[r2SCAN on r2SCAN+rVV10 geometries] amorphous SiO2 with 4.1 OH per nm², C atom (in C6H16HfN2; bonded to 2 H, N and C; one of 2 alike) of the adsorbed product of the step O-H* + O-Hf(NEtMe)3* → (O)2Hf(NEtMe)2* + HNEtMe (earlier: Hf(NEtMe)4 binds at O-H and loses NEtMe as HNEtMe), coverage 0.69 per nm² (remark: one small patch, and a learned potential made the glass; the surface is metastable, as it has a lower form; the product may have lower forms): ground-state Bader charge of C = 0.40 e, Bader charge of C with the core hole (hole charge included) = -0.72 e, ΔN_Bader of the adsorbate (core-hole state minus ground state, overestimates charge transfer) = 0.10